First-principles data

Crystal	Symmetry	System	Method	Remark	Result
pristine Ru(0001) surface	-	reaction Ni(CO)4 → Ni(CO)3* + CO* (dissociative adsorption), periodic surface cell, 1.01 nm²	rev-vdW-DF2//r²SCAN+rVV10	not checked against measurements; other bonds change too	product energy referenced to the separated reactants -3.74 eV
Al2 Ge2 Sr3	Immm, No. 71	r2SCAN-relaxed structure, a < b < c	PBEsol	-	ρλ along the a axis at constant λ 23.9 ×10⁻¹⁶ Ω m²; resistivity–mean free path product for transport along b, constant-λ approximation 37.8 ×10⁻¹⁶ Ω m²; resistivity–mean free path product for transport along c, constant-λ approximation 325 ×10⁻¹⁶ Ω m²; ratio λ/⟨σ⟩ of mean free path to direction-averaged conductivity (constant λ) 42.0 ×10⁻¹⁶ Ω m²
amorphous ZrO2 between TiN(001) electrodes with 5.2 more O per nm²	-	Zr atom (bonded to 7 O at 2.06 to 2.34 Å and 1 N at 2.64 Å; 2.5 Å into the amorphous ZrO2 from the electrode's outer plane) in a stack	r2SCAN	one small model of the interface	q_Bader(Zr) in the ground state 2.62 e; number of electrons gained by the core-ionized atom in bands within ~1 eV of E_F 0.22
AlClI3 adsorbed on Al/Co-terminated CoAl(110)	-	-	rev-vdW-DF2	this method missed its lab check; some starts fell apart, so it may be short-lived	energy of formation from Al(s), HCl(g), HI(g) and H2(g) -6.77 eV
perovskite-phase SrTiO3 with La occupying 1 of the Sr sites and Al occupying 1 of the Ti sites in 4 formula units	-	most stable candidate in the search, +3% biaxially strained (001) layer with P1 symmetry	DD-PBE0 on r²SCAN+rVV10 geometries	not checked against measurements; for one orientation of the dopants	theoretical band-gap energy 3.9 eV
hydroxylated monoclinic ZrO2(-111), with 4.5 bridging OH per nm²	-	C atom (in C5HF6O2; bonded to O and 2 C; one of 2 alike) of reacted hexafluoroacetylacetone (enol) (split into C5HF6O2 (on Zr) and H (on O)), coverage 0.75 per nm²	r²SCAN ΔSCF on r²SCAN+rVV10 geometries	not checked against measurements; other products may be lower; less sure, as electrons probably drifted into a level that the hole pulls down	C 1s binding energy shift relative to C bonded to O and 2 C in gas-phase Hhfac (heavy-atom neighbors at 1.23, 1.43 and 1.54 Å) -1.75 eV; final-state (screening) part of the C 1s shift (relative to C bonded to O and 2 C in gaseous Hhfac, 1.23, 1.43 and 1.54 Å from its heavy neighbours) -1.57 eV
Cu3 Sb1 Se4	I-42m, No. 121	relaxed using the r2SCAN functional	r²SCAN + spin-orbit coupling	-	Sharvin conductance per unit area through the (001) plane 0.108 ×10¹⁵ S/m²; Sharvin conductance per unit area through the (100) plane 0.141 ×10¹⁵ S/m²; Sharvin conductance per unit area through the (110) plane 0.146 ×10¹⁵ S/m²; Sharvin conductance per unit area through the (101) plane 0.137 ×10¹⁵ S/m²; Sharvin conductance per unit area through the (111) plane 0.142 ×10¹⁵ S/m²
theta-Al2O3	-	vacancy-assisted diffusion of substitutional Cl on O sites, path: the lowest for long-range travel along one line, charge +3	PBEsol	not checked against measurements	E_m 2.24 eV; volume of migration, defined as +∂E_m/∂p 0.5 Å^3; rate of change of the diffusion barrier with equibiaxial tensile strain in the (001) plane 7 meV/%; change in migration barrier per unit tensile strain, uniaxial stress along [100] 148 meV/%
B1 Sc3 Tl1	Pm-3m, No. 221	relaxed using the r2SCAN functional	r²SCAN + spin-orbit coupling	-	Sharvin conductance per unit area through the (001) plane 0.388 ×10¹⁵ S/m²; Sharvin conductance per unit area through the (110) plane 0.368 ×10¹⁵ S/m²; Sharvin conductance per unit area through the (111) plane 0.369 ×10¹⁵ S/m²
zinc-blende GaAs	F-43m	interstitial Zn	DD-RSH-CAM	a lower state may be missing; this method missed its lab check on levels	zero-phonon line (ZPL) for hole capture at q = +1 1.05 eV; relaxation energy for hole capture in charge state +1 0.11 eV; PL peak position for radiative hole capture by the +1 charge state 0.94 eV; photoluminescence linewidth at room temperature for recombination of a valence-band hole with the defect in charge state +1 0.18 eV
hydroxylated bixbyite Y2O3(111), with 3.1 bridging OH per nm²	-	C atom (in C3H9Si; bonded to 3 H and Si; one of 3 alike) of the adsorbed product of the step O-H* + SiMe3(NMe2) → O-SiMe3* + HNMe2, coverage 0.52 per nm²	HSE06 ΔSCF on r²SCAN+rVV10 geometries	not checked against measurements; the product may have lower forms	ΔE_B(C 1s) relative to C bound to one Si and 3 H in gaseous (CH3)3SiN(CH3)2 -0.90 eV
gas-phase dissociative electron attachment e⁻ + MoCl(NMe2) → MoCl⁻ + NMe2	-	-	CCSD(T)//ωB97X-D3(BJ)	not checked against measurements; a ground state's spin is unsure	0 K thermochemical limit for the reaction 1.93 eV
α-quartz SiO2	P3221, No. 154	H interstitial adjacent to a Sn-for-Si substitution, charge 0, spin 1/2, about C1 symmetry, nucleus: H with 1 O at 0.97 Å, part of the defect, 2.72 Å from the atom with the most spin	HSE06	-	¹H Fermi contact coupling 0.25 MHz; ¹H anisotropic hyperfine constant b (A∥ = a + 2b) 1.61 MHz; Voronoi atomic spin population ρ 0.001 electrons
inward diffusion of H at the Al/Rh-terminated RhAl(110) surface	-	1.3 H atoms/nm², from its most stable site on the surface to that up to 2.15 Å deep	BEEF-vdW on rescaled rev-vdW-DF2 geometries	not checked against measurements	overall activation energy (no ZPE) 1.20 eV
Si DB with three Si nearest neighbours near the interface of Si(001)/SiO2/HfO2	-	0.4 Å into the Si from interface 1, the upper (001) face of Si against SiO2, total charge 0, reaction: Si-H → bare Si + H in a nearby bond	HSE06	one path at one site in one model; this method missed its lab check	barrier for the forward reaction 2.53 eV
Si site occupied by La in a stack of amorphous SiO2 between two TaN(001) contacts with an extra 4.0 O per nm²	-	in a-SiO2, 3.7 Å from the outermost atomic plane of the electrode at interface 1, coordinated by 4 O, 8.0×10¹³ cm⁻²	LAK	one site in one model; includes another atom's leaving its site; only its sign was checked against measurements	ΔSBH for electrons (positive = increase in effective work function) -0.68 eV
Ta(C2H5)F4(ads) → Ta(C2H4)F4(ads) + H(ads) on Al-terminated Al3Ta(110)	-	-	harmonic transition-state theory on r²SCAN+rVV10//rev-vdW-DF2	the same calculation in rev-vdW-DF2 missed its lab check on barriers; the barrier may be too low, as DFT didn't follow the whole path	log10(k_f/s⁻¹) at 200 °C 4.7; log10(k_f/s⁻¹) at 300 °C 6.1; log10(k_f/s⁻¹) at 400 °C 7.0; log₁₀(k_−1/s⁻¹), reverse step, per site with θ = 1 for each reacting adsorbate, T = 300 °C 8.3
beta-Si3N4	-	O interstitial adjacent to a Si vacancy, charge +3, spin 1/2, about C1 symmetry, nucleus: O with 2 N at 1.37 to 1.41 Å, part of the defect, 1.37 Å from the atom with the most spin	PBEsol on HSE06 geometries	-	a_iso(¹⁷O) -1.44 MHz; b(¹⁷O) in A∥ = a + 2b -12.4 MHz; electric quadrupole interaction constant eQV_zz/h of O-17 16.5 MHz; Voronoi atomic spin population ρ 0.062 electrons
gas-phase silylation reaction SiH3I + SiH4 → Si2H6 + HI	-	-	transition-state theory with Eckart tunneling on ωB97M-V//ωB97X-D3(BJ)	not checked against measurements	log10 of the reaction efficiency k/k_coll at 100 °C in the high-pressure limit -33.8; log10 of the reaction efficiency k/k_coll at 200 °C in the high-pressure limit -27.3; log10 of the reaction efficiency k/k_coll at 300 °C in the high-pressure limit -23.0; log10 of the reaction efficiency k/k_coll at 400 °C in the high-pressure limit -19.9
MoHO2F* + H* -> MoO2F* + H2* on Mo (110)	-	-	optB88-vdW//rev-vdW-DF2	the same calculation in rev-vdW-DF2 missed its lab check; only an estimate, as no saddle converged	activation energy E_a (reference: reactants adsorbed separately) 1.58 eV
additional Ca atom dissolved in a-SiC:H (42% H)	-	charge state q = +2, electron chemical potential at midgap, average over the cells' most stable sites	PBEsol on r²SCAN geometries	not checked against measurements; the glass is a bond-switching model	E_sol (ref. bulk Ca) 0.79 eV; solution energy referenced to the isolated Ca atom -1.32 eV
gas-phase dissociative electron attachment e⁻ + InCl2(SMe) → InCl(SMe)⁻ + Cl	-	-	PBE0-D3(BJ)//ωB97X-D3(BJ)	not checked against measurements	0 K thermochemical limit for the reaction 0.98 eV
fluorosilicate glass (SiOF) with 7 atomic percent fluorine (model composition Si36F8O68)	-	one NO molecule, at the migration bottleneck of one model cell, inside a ring containing 9 Si and 9 O, centre 1.58 Å from the nearest atom of the guest-free glass, minimum guest–host distance 2.38 Å (N–F)	r²SCAN+rVV10	the glass is a bond-switching model; the search can miss sites where the gas takes an electron or reacts; a lower path may be missing	jump distance 1.4 angstrom; largest net atomic displacement in the glass network on barrier crossing 0.8 angstrom; E_m of that single hop from its higher-energy site (coarser settings) 0.05 eV; energy barrier for that single jump from its lower-energy side at coarser settings 0.06 eV
Sc-doped wurtzite AlN (16.7% of cations replaced), dopants in full columns along [0001]	-	relaxed lattice, Al40Sc8N48 simulation cell	r2SCAN	-	ε_⊥^S (static, E ⊥ c) 8.71; static dielectric tensor component ε_33 at fixed strain 11.03